Calculations on LaAgAuSi2 (F222) with DFT-r2SCAN yield a N(E) within ~0.4 eV of EF of 0.245 states/eV per atom, a highest Γ-point phonon frequency of the simulation cell of 421.2 1/cm and an alloy formation enthalpy from the I4/mmm parent compounds LaAg2Si2 and LaAu2Si2 of -13.90 meV atom⁻¹.

Calculations on InTi3N2 (P63/mmc) with LDA (VWN) yield a N(E) within ~0.4 eV of EF of 0.532 states/eV per atom.

Calculations on Cu2P (Fm-3m) with optB86b-vdW yield a N(E) within ~0.4 eV of EF of 0.404 states/eV per atom.

With DFT (LDA), we obtain for SnCu4Sc (F-43m) a N(E) within ~0.4 eV of EF of 0.583 states/eV per atom.

Calculations on Mo3Al2GaSb3 (Fmm2) with r2SCAN+SOC yield a N(E) within ~0.4 eV of EF of 0.149 states/eV per atom and an alloy formation enthalpy from the I4mm parent compounds MoAlSb and MoGaSb of 1.913 meV atom⁻¹.

With MS1, we obtain for Cu2Nb3 (I4/mmm) a N(E) within ~0.4 eV of EF of 0.582 states/eV per atom.

With r2SCAN+rVV10, we obtain for Ca4Co (Pm-3m) a N(E) within ~0.4 eV of EF of 0.774 states/eV per atom.

With DFT-PBEsol, we obtain for CuCaO2 (Cmmm) a N(E) within ~0.4 eV of EF of 0.187 states/eV per atom.

With HISS, we obtain for Al3GaN2As2 (Amm2) a N(E) within ~0.4 eV of EF of 0.079 states/eV per atom.

Calculations on CuIr2Ta (Immm) with r2SCAN+SOC yield a N(E) within ~0.4 eV of EF of 0.527 states/eV per atom.

With r2SCAN-L, we obtain for Rh2Ta (P21/m) a N(E) within ~0.4 eV of EF of 0.685 states/eV per atom.

With DFT-PBEsol, we obtain for PtBiIn3 (Cm) a N(E) within ~0.4 eV of EF of 0.433 states/eV per atom and a highest Γ-point phonon frequency of the simulation cell of 157.7 1/cm.

Calculations on MoZrS4 (Pmmn) (uniaxially strained by +3.6% along [100]) with OFR2 yield a N(E) within ~0.4 eV of EF of 0.599 states/eV per atom.

Calculations on phi-In2Ag with DFT-r2SCAN yield a N(E) within ~0.4 eV of EF of 0.379 states/eV per atom.

With vdW-DF2, we obtain for In2Zr2Sc4ON (I4/mmm) a N(E) within ~0.4 eV of EF of 0.786 states/eV per atom.

Calculations on HfTi2S3 (P-62c) with DFT-r2SCAN yield a N(E) within ~0.4 eV of EF of 0.211 states/eV per atom, a highest Γ-point phonon frequency of the simulation cell of 384.5 1/cm and an alloy formation enthalpy from the P-6m2 parent compounds TiS and HfS of 12.91 meV atom⁻¹.